First-principles data

Cu2CoSiO5 in C2/m, (100) surface
functional: r2SCAN meta-GGA
CH3 adsorption energy with the functional used in this calculation: 0.63 eV